Calculated properties

K2Ir3O9 (space group I23) was studied in r2SCAN, where its distance between the nearest iridium and oxygen atoms equals 1.91 Å and its distance between the nearest potassium and oxygen atoms equals 2.64 Å.
Within r2SCAN+U, Sr2NiPdO5 (space group Cmc21) is found to have a distance between the nearest nickel and oxygen atoms of 1.87 Å, a distance between the nearest palladium and oxygen atoms of 2.03 Å and a distance between the nearest strontium and oxygen atoms of 2.43 Å.
Within r2SCAN+U, Ca3Fe4Mo6O24 (space group P-1) is found to have a distance between the nearest molybdenum and oxygen atoms of 1.74 Å, a distance between the nearest iron and oxygen atoms of 1.98 Å and a distance between the nearest calcium and oxygen atoms of 2.25 Å.
Within r2SCAN+U, rutile FeF2 (space group P42/mnm) is found to have a distance between the nearest iron and fluorine atoms of 2.00 Å.
Y8Bi3AsTe4 (space group R-3m) was studied in r2SCAN+rVV10, where its distance between the nearest yttrium and arsenic atoms equals 2.92 Å, its distance between the nearest yttrium and bismuth atoms equals 3.07 Å and its distance between the nearest yttrium and tellurium atoms equals 3.09 Å.
intermetallic YZrAu<sub>4</sub>Zn<sub>2</sub> (space group P4/mmm, tetragonal) was studied in r2SCAN, where its distance between the nearest gold and zinc atoms equals 2.83 Å, its distance between the nearest zirconium and gold atoms equals 2.83 Å and its distance between the nearest yttrium and gold atoms equals 2.95 Å.
Within r2SCAN, the scandium palladium aluminum silicide Sc<sub>3</sub>Pd<sub>2</sub>Al<sub>3</sub>Si (space group P-62m, hexagonal) is found to have a distance between the nearest aluminum and silicon atoms of 2.59 Å, a distance between the nearest palladium and aluminum atoms of 2.66 Å and a distance between the nearest scandium and silicon atoms of 2.81 Å.
Within r2SCAN, the bismuth indium sulfide Bi<sub>3</sub>In<sub>5</sub>S<sub>12</sub> (space group C2/m, monoclinic) is found to have a distance between the nearest indium and sulfur atoms of 2.52 Å and a distance between the nearest bismuth and sulfur atoms of 2.63 Å.
CaHAsO<sub>4</sub> (space group P2/c, monoclinic) was studied in r2SCAN, where its distance between the nearest hydrogen and oxygen atoms equals 1.20 Å, its distance between the nearest arsenic and oxygen atoms equals 1.67 Å and its distance between the nearest calcium and oxygen atoms equals 2.36 Å.
the manganese thorium selenide MnTh<sub>2</sub>Se<sub>5</sub> (space group C2/c, monoclinic) was studied in r2SCAN+rVV10, where its distance between the nearest manganese and selenium atoms equals 2.65 Å and its distance between the nearest thorium and selenium atoms equals 2.89 Å.
NaGeAsSe3 (space group P21/m) was studied in r2SCAN+rVV10, where its distance between the nearest germanium and selenium atoms equals 2.51 Å, its distance between the nearest arsenic and selenium atoms equals 2.68 Å and its distance between the nearest sodium and selenium atoms equals 2.92 Å.
Within r2SCAN, the rubidium sodium osmium fluoride RbNaOsF<sub>6</sub> (space group P312, trigonal) is found to have a distance between the nearest osmium and fluorine atoms of 1.95 Å, a distance between the nearest sodium and fluorine atoms of 2.30 Å and a distance between the nearest rubidium and fluorine atoms of 2.81 Å.
Within r2SCAN+U+rVV10, (NH<sub>4</sub>)<sub>2</sub>CrF<sub>5</sub>·6H<sub>2</sub>O (space group P-3c1, trigonal) is found to have a distance between the nearest hydrogen and oxygen atoms of 1.00 Å, a distance between the nearest nitrogen and hydrogen atoms of 1.03 Å, a distance between the nearest hydrogen and fluorine atoms of 1.51 Å and a distance between the nearest chromium and oxygen atoms of 1.99 Å.
Within r2SCAN+rVV10, C<sub>5</sub>H<sub>8</sub>N<sub>2</sub>O<sub>3</sub> (space group P2<sub>1</sub>, monoclinic) is found to have a distance between the nearest hydrogen and oxygen atoms of 0.98 Å, a distance between the nearest hydrogen and nitrogen atoms of 1.02 Å, a distance between the nearest carbon and hydrogen atoms of 1.09 Å and a distance between the nearest carbon and oxygen atoms of 1.24 Å.
intermetallic Y<sub>2</sub>HfIr<sub>2</sub>In<sub>3</sub> (space group Amm2, orthorhombic) was studied in r2SCAN, where its distance between the nearest hafnium and iridium atoms equals 2.71 Å, its distance between the nearest iridium and indium atoms equals 2.90 Å and its distance between the nearest yttrium and iridium atoms equals 2.95 Å.
Ce<sub>2</sub>ZrGeN<sub>5</sub> (space group Cmc2<sub>1</sub>, orthorhombic) was studied in r2SCAN, where its distance between the nearest germanium and nitrogen atoms equals 1.87 Å, its distance between the nearest zirconium and nitrogen atoms equals 2.11 Å and its distance between the nearest cerium and nitrogen atoms equals 2.37 Å.
the thallium cadmium nickel fluoride Tl<sub>3</sub>Cd<sub>2</sub>NiF<sub>9</sub> (space group P-3m1, trigonal) was studied in r2SCAN+U, where its distance between the nearest nickel and fluorine atoms equals 2.01 Å, its distance between the nearest cadmium and fluorine atoms equals 2.21 Å and its distance between the nearest thallium and fluorine atoms equals 3.03 Å.
Within r2SCAN, intermetallic MoNi<sub>2</sub>Pd<sub>6</sub> (space group C2/m, monoclinic) is found to have a distance between the nearest nickel and palladium atoms of 2.61 Å, a distance between the nearest molybdenum and nickel atoms of 2.63 Å and a nearest-neighbour Pd–Pd distance of 2.68 Å.
Rb<sub>3</sub>Eu(BO<sub>3</sub>)<sub>2</sub> (space group Pnnm, orthorhombic) was studied in r2SCAN, where its distance between the nearest boron and oxygen atoms equals 1.39 Å, its distance between the nearest europium and oxygen atoms equals 2.34 Å and its distance between the nearest rubidium and oxygen atoms equals 2.83 Å.
Within r2SCAN+rVV10, the rubidium calcium tin sulfide Rb<sub>2</sub>CaSn<sub>2</sub>S<sub>4</sub> (space group C2/m, monoclinic) is found to have a distance between the nearest tin and sulfur atoms of 2.49 Å, a distance between the nearest calcium and sulfur atoms of 2.81 Å and a distance between the nearest rubidium and sulfur atoms of 3.21 Å.
Within r2SCAN, the palladium tin arsenide Pd<sub>2</sub>SnAs (space group P2<sub>1</sub>/c, monoclinic) is found to have a distance between the nearest palladium and arsenic atoms of 2.51 Å and a distance between the nearest palladium and tin atoms of 2.71 Å.
Within r2SCAN, MgZrRhIn (space group F-43m) is found to have a distance between the nearest magnesium and indium atoms of 2.86 Å, a distance between the nearest magnesium and zirconium atoms of 2.86 Å and a distance between the nearest zirconium and rhodium atoms of 2.86 Å.
Within r2SCAN, the palladium bismuth telluride Pd<sub>8</sub>Bi<sub>2</sub>Te (space group C2/m, monoclinic) is found to have a distance between the nearest palladium and tellurium atoms of 2.66 Å and a distance between the nearest palladium and bismuth atoms of 2.73 Å.
HfAl2Ge (space group I4/mmm) was studied in r2SCAN, where its nearest-neighbour Al–Al distance equals 2.73 Å and its distance between the nearest hafnium and germanium atoms equals 2.73 Å.